Computed values

aqueous Ge-H bond hydrolysis in GeH(GeH3)2-H (a Ge model cluster) (no further explicit waters, etchant at 1 mol/L, direct path with no adduct) was studied in LC-ωPBE-D3(BJ)/SMD//B3LYP-D4 (remark: this method missed its lab check), where its G_rel of the reactant complex (RC) at 25 °C, with the infinitely separated reactants set to zero equals 11.4 kJ mol⁻¹, its ΔG_TS relative to the free reactants at 25 °C (Ge–O formed, Ge–H broken, H transferred) equals 222.2 kJ mol⁻¹ and its product-complex free energy at 25 °C, referenced to the free reactants equals 23.0 kJ mol⁻¹.
epitaxial Mg strained to the in-plane lattice of V(100) (3 ML) was studied in r²SCAN+rVV10 (remark: the slab's magnetism may be an artefact), where its Φ equals 3.85 eV, its nearest-neighbour distance between first-layer atoms and substrate V atoms equals 2.94 angstrom and its surface-layer spin moment per atom, magnitude, from Hirshfeld analysis equals 0.00 μB.
The reaction MoOF4 → MoOF3* + F* at a full inhibitor layer of acetylacetone (enol) (bound by Hacac + OH* → C5H7O2* + H2O; 3.6 per nm²), less one molecule per cell, on amorphous Al2O3 with 7.2×10¹⁴ OH/cm² (1.11 nm² of surface per supercell) was studied in optB88-vdW//r²SCAN+rVV10 (remark: not checked against measurements; in the adsorbed product the ligand only bridges to the surface; one patch of a glass that a learned potential made; the slab has a lower form), where its energy of the adsorbed products relative to the separated reactants equals -1.56 eV.
Within HSE06, O_i defect in amorphous In-Ga oxide, cation ratio In:Ga = 1:5 (at the position where it settles into a peroxide moiety at charge 0, one O bridging Ga atoms at 1.99 and 2.07 Å, the other bridging Ga atoms at 1.88 and 2.34 Å) (remark: a learned potential made the glass; not checked against measurements, and a related check on crystals missed; a single hole may be bound too weakly; one site in one model; a lower form of another sort isn't counted) is found to have an E_c − ε(0/-) of 1.69 eV, an E_c − ε(-/2-) of 2.22 eV, an ε(0/-) − E_v of 1.46 eV and an ε(-/2-) − E_v of 0.93 eV.
Within HISS, an O vacancy holding one H in amorphous In-Zn oxide (In:Zn = 1:5) (mean over sites) (remark: a learned potential made the glass; not checked against measurements; in r2SCAN it would probably ionise first at some sites) is found to have a lowest single-hop barrier from metal-bound H to hydroxyl, charge state +1 of 1.59 eV.
Within r2SCAN, an O atom (bonded to 3 In and 1 Zn; 2.79 Å from the defect) at interstitial H (charge -1; as a hydroxyl; nearest metals In at 2.4 Å, In at 2.6 Å, Zn at 2.6 Å, In at 2.6 Å and In at 3.3 Å) in amorphous In-Ga-Zn oxide (In:Ga:Zn = 2:1:1) (remark: not checked against measurements; a learned potential made the glass; it may ionize in a larger cell; metals trap two of the electrons, and in HSE06 such forms are almost never as stable as charge +1; without the cell's charged background, about 0.2 eV higher per unit of positive charge; with the core hole its sign may differ) is found to have an initial-state O 1s core-level shift (CLS) from the mean O binding energy in the defect-free film of -0.68 eV and an O 1s binding energy shift without final-state effects, relative to the same atom in the absence of the defect of -0.22 eV.
An O atom (bonded to 3 Ga; 2.76 Å from the defect) at interstitial H (charge -1; as a hydroxyl; nearest metals Zn at 2.3 Å, Zn at 2.4 Å, Ga at 2.7 Å, Zn at 2.7 Å and Ga at 2.7 Å) in a-InGaZnO (In:Ga:Zn = 2:2:1) was studied in r2SCAN (remark: not checked against measurements; a learned potential made the glass; the structure isn't a minimum in HSE06; metals trap two of the electrons, and in HSE06 such forms are almost never as stable as charge +1; without the cell's charged background, about 0.2 eV higher per unit of positive charge; with the core hole its sign may differ), where its initial-state O 1s core-level shift (CLS) from the mean O binding energy in the defect-free film equals 0.33 eV and its O 1s binding energy shift without final-state effects, relative to the same atom in the absence of the defect equals -0.56 eV.
Within r²SCAN+rVV10 with spin–orbit coupling, P_Se in free-standing monolayer 1T-SnSe2 (remark: one charge is never the lowest in HSE06 (negative U); such values missed their lab check) is found to have an ε(0/-) − E_v of 0.55 eV, an E_c − ε(0/-) of 0.53 eV and a position of the 0/-1 defect transition level relative to E_vac of -5.75 eV.
GaEt3 adsorbed on bare cubic TaN(100), distorted (non-dissociative adsorption, θ = 0.65 nm⁻²) was studied in vdW-DF2 (remark: the thin slab distorts; the surface is metastable, as it has a lower form), where its shortest interfacial Ga-N bond, adsorbate Ga to substrate N equals 2.23 angstrom.
missing oxygen atom in amorphous In-Ga-Zn oxide with In, Ga and Zn in the atomic ratio 1:3:2 (sample #8 (168 atoms), Fermi level at the CBM, relative to ½O2) was studied in r2SCAN (remark: a learned potential made the glass; not checked against measurements), where its minimum formation energy among the sites for charge +2 equals 2.50 eV and its minimum formation energy among the sites for charge 0 equals 3.05 eV.
the gas-phase reaction Zr(MeCp)2Me(OMe) + HF → Zr(MeCp)MeF(OMe) + MeCpH was studied in r²SCAN-D4//PBE0-D3(BJ) (remark: not checked against measurements; the barrier from the reactants' complex may be much higher), where its enthalpy of activation, ΔH‡, at T = 298 K for a single step, with separated reactants as the zero of enthalpy equals 27.9 kJ mol⁻¹.
The Mg(i) defect in ordered Hf0.5Zr0.5O2 (Cmmm, no. 65) was studied in DD-RSH-CAM (remark: a lower state may be missing; the carriers may be the host's own; this method missed its lab check), where its ε(2+/+) − E_v equals 5.79 eV and its E_c − ε(2+/+) equals 0.66 eV.
Within ωB97M-V without VV10//ωB97X-D3(BJ), gaseous GeMe2Cl (name: chlorodimethylgermanium) (remark: not checked against measurements) is found to have a mean static electronic polarisability of 11.1 Å^3.
intermetallic Sc5Rh2In4 (Pbam, no. 55) (relaxed using the r2SCAN functional, c the shortest axis and b the longest) was studied in PBEsol + Boltzmann transport with a constant relaxation time (remark: the same calculation in r2SCAN missed its lab check on Hall coefficients for a constant mean free path; a component's sign depends on the scattering that is assumed; so anisotropic that a polycrystal's value can lie far from the mean), where its ordinary Hall effect (OHE) coefficient in a weak a-axis magnetic field at 295 K (negative for electrons) equals -1.19 ×10⁻¹⁰ m³/C, its ordinary Hall effect (OHE) coefficient in a weak b-axis magnetic field at 295 K (negative for electrons) equals -0.429 ×10⁻¹⁰ m³/C, its initial slope dρ_H/dB of the ordinary Hall resistivity at 295 K for B ∥ c (negative if electron-like) equals -6.68 ×10⁻¹⁰ m³/C and its low-field ordinary Hall constant at 295 K, averaged over field directions (positive if hole-like) equals -2.77 ×10⁻¹⁰ m³/C.
Within r²SCAN+rVV10, a surface Ru atom (bonded to 9 Ru, and to 2 C and W of the adsorbate; 0.1 Å above the adsorbate-free surface's top heavy atom) beside intact adsorbed W(CO)6 on uncovered (0001) face of ruthenium (adsorption density 0.99 nm⁻²) (remark: at best metastable, as a reacted form is lower) is found to have a shortest Ru–Ru bond length of 2.64 angstrom, a longest Ru-Ru bond distance of 2.78 angstrom, a shortest Ru–C bond length to the adsorbate of 2.10 angstrom, a maximum bond length r_max(Ru–C_ads) of 2.36 angstrom and a Ru–W bond length to the adsorbate of 2.75 angstrom.
The Zn(Si) defect in beta-trisilicon tetranitride was studied in r2SCAN, where its distance between Zn and its nearest neighbor N in the 0 charge state equals 1.89 angstrom, its displacement of Zn from the lattice site in charge state 0 equals 0.05 angstrom, its distance between Zn and its nearest neighbor N in the -1 charge state equals 1.90 angstrom, its displacement of Zn from the lattice site in charge state -1 equals 0.07 angstrom, its distance between Zn and its nearest neighbor N in the -2 charge state equals 1.92 angstrom and its displacement of Zn from the lattice site in charge state -2 equals 0.05 angstrom.
Zn on C's site in C (Fd-3m) (charge +1, 3 unpaired electrons, no free-carrier scattering, 1e20 defects/cm³) was studied in PBEsol (partly with r²SCAN force constants) + T-matrix and Boltzmann transport (remark: the same calculation in r2SCAN missed its lab check on dopants that give free carriers; leaves out scattering by the defect's spin or reorientation; from a small supercell, whose images affect the defect strongly), where its relative lowering of the 300 K lattice thermal conductivity equals 74 % and its 300 K thermal resistivity rise due to defects equals 1.3 m K/kW.
Within ωB97M-V//ωB97X-D3(BJ), the gas-phase DEA pathway of Ru(CO)3(PF3) with Ru(CO)3⁻ as the ionic fragment and PF3 as the neutral fragment (remark: not checked against measurements) is found to have an E_th (thermochemical, 0 K) of 0.10 eV.
Within PBE0-D3(BJ)/SMD//B3LYP-D4 with no outer waters, the aqueous conversion of [Co(C2H3O2)(H2O)5]⁺ (octahedral, quartet, ligand bound by 1 carboxyl O) to [Co(C2H3O2)(H2O)4]⁺ (octahedral, quartet, ligand bound by 2 carboxyl O) (balanced by liquid water; ligand, in any protonation state: acetate) (remark: not checked against measurements) is found to have a standard ΔG at 25 °C of 1.8 kJ mol⁻¹.
Within r²SCAN (VASP), Li on Ag's site at the intrinsic stacking fault on (111) in Ag (Fm-3m) (remark: not checked against measurements) is found to have a ΔE_seg (site adjacent to the fault plane, nearest position, negative = segregation favored) of -0.005 eV.
gaseous Ru(NMe2) (name: (dimethylamido)ruthenium) was studied in r²SCAN-D4//ωB97X-D3(BJ) (remark: not checked against measurements), where its vertical electron affinity equals 0.67 eV, its EA_ad equals 0.71 eV and its first VDE of the corresponding monoanion equals 0.71 eV.
(Y,Gd):ZrO2, tetragonal P42/nmc, 6.25% Y plus 6.25% Gd cation-site substitution with compensating vacancies on 3.12% of O sites (stress-free, Zr28Y2Gd2O62 SQS supercell, one configuration) was studied in r²SCAN+rVV10, where its cell volume divided by the number of cation sites equals 34.00 Å^3.
a single Rh adatom on Rh(111) with Sb in a quarter of its top layer was studied in transition-state theory on PBEsol (remark: not checked against measurements; the added element's arrangement is assumed; only a scale, as the barrier is under 3 kT), where its hop frequency per pathway in the easiest direction at 400 °C equals 1e+11 s⁻¹.
An ordered monolayer of the phosphonic acid C6H7O3P (R-PO(OH)2 → RPO3* + H2, R = phenyl) on clean Cu(111) single-crystal surface (5.21 molecules/nm², 2 per cell) was studied in optB88-vdW on rev-vdW-DF2 geometries (remark: not checked against measurements; includes a rearrangement of the surface; without spin, though the layer may be magnetic), where its average reaction energy per adsorbate (uncoated surface and gas as reference, negative = favourable) equals -0.53 eV.
An In atom (bonded to 5 O; 3.73 Å from the defect) at an O vacancy holding two H (charge +2; as one H on metal and a hydroxyl; the missing O was bonded to 2 In and 1 Ga; nearest metals Ga at 1.8 Å, In at 2.4 Å, Zn at 2.9 Å, In at 3.0 Å and In at 3.7 Å) in InGaZnO4 quenched into the amorphous state at 270 K ps⁻¹ was studied in LAK on r²SCAN geometries (remark: such values missed their lab check, which had only other elements; a learned potential made the glass), where its ¹¹⁵In C_Q equals 248 MHz.
Mn on Al's site in wurtzite AlN (P63mc) (charge -1, 5 unpaired electrons, no free-carrier scattering, 1e20 defects/cm³, averaged over directions) was studied in HSE06 (partly with r²SCAN force constants) + T-matrix and Boltzmann transport (remark: the same calculation in r2SCAN missed its lab check on dopants that give free carriers; the defect's scattering is probably a little low; leaves out scattering by the defect's spin or reorientation), where its LTC at 300 K with a 20 nm boundary MFP equals 29.1 W/m·K, its LTC at 300 K with a 100 nm boundary MFP equals 60.6 W/m·K and its LTC at 300 K with a 1000 nm boundary MFP equals 103 W/m·K.
Within PBE0-D3(BJ), the gas-phase reaction Zr(vinyl)(NMe2)3 → Zr(NMe2)3 + vinyl (remark: not checked against measurements) is found to have a bond dissociation enthalpy (BDE) at 298 K of 334.5 kJ mol⁻¹ and a reaction entropy at 298 K and 1 bar of 166 J/(mol K).
Cl adsorbed on free-standing single-layer 2H-MoSe2 was studied in HSE06 (remark: not checked against measurements), where its formation energy of the neutral defect relative to gas-phase Cl2 equals 0.59 eV.
Within r²SCAN+rVV10//rev-vdW-DF2, SiH2OCH(CH2N(CH3)2)(CH3) adsorbed on Ni(111) (remark: the same calculation in rev-vdW-DF2 missed its lab check) is found to have an E_f vs. CH4(g), NH3(g), H2O(g), SiH4(g) and H2(g) of 1.71 eV.
CaZrO3 with the perovskite structure (epitaxial (001) film, -2% in-plane biaxial strain, P21/m symmetry) was studied in PBEsol (remark: not checked against measurements), where its E(strained) − E(stress-free) equals 50.5 meV per formula unit and its mean in-plane stress (positive for tension) equals -6.5 GPa.
An O atom (neighbours Ga at 1.83 Å (which has 4 O), Zn at 1.92 Å (4 O), In at 2.28 Å (6 O)) in amorphous In-Ga-Zn oxide (In:Ga:Zn = 1:1:4) (defect-free, quenched sample 2, rearranged to a lower form, 1 eV broadening, energy scale calibrated to ZnO's measured peak) was studied in r²SCAN with half a core hole (remark: such values missed their lab check; a learned potential made the glass), where its X-ray absorption onset E_onset at the O K edge (0.25 Mb criterion) equals 531.55 eV, its spectral centroid E_c of the oxygen K-edge absorption in the range 528 to 548 eV equals 538.77 eV, its O K-edge NEXAFS peak position (1st of 5) equals 534.2 eV, its position of the 2nd of 5 oxygen K-edge absorption peaks equals 535.7 eV, its O K-edge XANES peak position (peak 3 of 5) equals 538.5 eV and its O K-edge XAS peak position (4th of 5 peaks) equals 540.2 eV.
Within PBEsol, wz-GaN with a cation-site In concentration of 8.33% ((0001)-oriented film at -2% biaxial strain, single Ga44In4N48 special quasirandom structure) (remark: not checked against measurements) is found to have a kt2 (electromechanical coupling) of 0.8 %.